With G0W0@ωB97X-D3(BJ)//ωB97X-D3(BJ), we obtain for gaseous ClF (name: chlorine monofluoride) (remark: not checked against measurements) a binding energy of occupied level 4 (counted from the highest, with levels of like energy grouped) of 26.6 eV and a binding energy of occupied level 5 (counted from the highest, with levels of like energy grouped) of 38.7 eV.